First-principles data

Compound; System; Functional; Remark; Mean length of the bonds involved in the stretch [Å]
(101) surface of α-cristobalite SiO2 with 4.9 Q³ silanols/nm²; "band of the Si-O stretch of OH bonded to Si (mixed with the bend of OH bonded to Si; motion of the slab's own bonds; one mode per cell) at the reacting site after the step O-MoOCl3* + H2S → O-MoOCl2(SH)* + HCl (earlier: MoOCl4 binds at O-H and loses Cl as HCl), 1.6 nm² surface cell"; PBEsol; the product may have lower forms; 1.637